Computed values

We ran r2SCAN+rVV10 on a substrate-free HfO₂ film 12 cation layers thick, cut parallel to the (110) plane of the tetragonal P42/nmc crystal (indexed on a 3.6 × 3.6 × 5.2 Å cell, bare) (remark: not checked against measurements; it may have no barrier to the lower form; only metastable; the k-mesh can miss a band edge) and found that its mean electron affinity χ of the two faces, referenced to the bulk conduction band minimum is 3.07 eV.
We ran r2SCAN+rVV10 on a free-standing (101) film of 6 cation layers cut from rutile (P42/mnm) TiO2 (2×1 cell, with 1 H2O taken up on each face per 50 Å² cell) (remark: not checked against measurements; sensitive to the arrangement of H; the k-mesh can miss a band edge) and found that its mean electron affinity χ of the two faces, referenced to the bulk conduction band minimum is 4.22 eV.
We ran r2SCAN+rVV10 on a free-standing (11-20) film of 6 cation layers cut from α (corundum, R-3c) Ga2O3 (indexed on a 5.0 × 5.0 × 13.4 Å cell, with 4 H2O taken up on each face per 39 Å² cell) (remark: not checked against measurements; some molecules are loosely bound and turn easily; sensitive to the arrangement of H; the k-mesh can miss a band edge) and found that its electron affinity χ referenced to the bulk CBM on the side with the higher vacuum level is 3.84 eV and its bulk-based EA of the surface with the lower E_vac is 3.81 eV.
When an unsupported (110) nanosheet comprising 8 cationic layers of orthorhombic Pca21-Hf₀.₅Zr₀.₅O₂ (polar axis c, Hf and Zr in alternate planes, at -1.5% biaxial strain, bare) is calculated with HSE06 on r2SCAN+rVV10 geometries (remark: not checked against measurements; the k-mesh can miss a band edge), the mean electron affinity χ of the two faces, referenced to the bulk conduction band minimum is 1.06 eV.